Calculated properties

We ran r²SCAN+rVV10 on layered hexagonal (held flat) GaN with Lu on 8.33% of the cation sites (stress-free, one quasi-random Ga44Lu4N48 cell) and found that its average volume per cation is 22.84 Å3 and its c/a is 1.396. We ran PBEsol ΔSCF on HSE06 geometries on an Al atom (bonded to 1 F at 1.73 Å and 3 O at 1.74 to 1.75 Å; bonded to the added F; 3.7 Å into the amorphous Al2O3 from the interface) at an O vacancy with added F (charge +1; 2.3 Å into the amorphous Al2O3 from the interface) in a stack of bilayer of a-Al2O3 on top of a-InGaZnO4 (remark: atoms' shifts narrowly missed their lab check; one small model of the interface; the frozen core made Al's shifts 12% off in test molecules) and found that its Al 2p binding energy shift relative to the average inside the defect-free amorphous Al2O3 is 0.25 eV, its Al 2p ΔBE (initial-state part, ref. mean BE inside a-Al2O3 without the defect) is 0.07 eV and its screening contribution to the Al 2p binding-energy shift with respect to the average inside the a-Al2O3 without the defect is 0.18 eV. We ran DD-RSH-CAM on Ge-site Li in GeSi3 [P-4m2, no. 115] (ordered alloy) and found that its Li–Si nearest-neighbour bond length for charge -2 is 2.34 Å and its Δr(Li) from the lattice site, q = -2 is 0.04 Å. When an O atom (bonded to C; 5.3 Å above the adsorbate-free surface's top heavy atom) of intact adsorbed Mo(CO)6 on bare TiN(100) surface (0.86 nm⁻² coverage) is calculated with RPBE ΔSCF on r²SCAN+rVV10 geometries (remark: not checked against measurements; a charge-transfer final state, so the main line may lie higher), the O 1s XPS chemical shift (work function of the adsorbate-free surface added) from O bound to C in gas-phase molybdenum hexacarbonyl is -3.43 eV. When the aqueous species In(C2O4)2(H2O)2⁻ (distorted octahedral, singlet, ligand bound by 4 carboxyl O; ligand, in any protonation state: oxalate) is calculated with B3LYP-D4/C-PCM with no outer waters, the min. In–O bond length (ligand carboxyl O) is 2.154 Å, the longest In–O(carboxyl) bond length is 2.169 Å and the In–OH2 bond length is 2.249 Å. When the gas-phase ion-pair formation e⁻ + ZrCpBr → ZrCp⁺ + Br⁻ + e⁻ is calculated with PBE0-D3(BJ)//ωB97X-D3(BJ) (remark: not checked against measurements), the thermochemical reaction threshold ΔE(0 K) is 7.07 eV. When the CHCHCCO* fragmentation step giving C2H2* + CCO* on an Cu(111) slab is calculated with harmonic transition-state theory on optB88-vdW//rev-vdW-DF2 (remark: the same calculation in rev-vdW-DF2 missed its lab check on barriers), the log10(k1/s⁻¹), forward step, T = 200 °C is -0.3, the log10(k1/s⁻¹), forward step, T = 300 °C is 2.0, the log10(k1/s⁻¹), forward step, T = 400 °C is 3.6 and the common logarithm of the rate constant of the back reaction in s⁻¹ per site, at 300 °C and unit coverages is 3.9. When polar orthorhombic ZrO2 (space group Pca2_1) with 3.12% of the cations replaced by Ga and 3.12% by Ta (0 GPa, one Zr30GaTaO64 quasirandom supercell, spatially uniform +P to −P switching, tetragonal pathway) is calculated with HSE06 on r²SCAN+rVV10 geometries, the calculated bandgap (at the transition state) is 5.47 eV.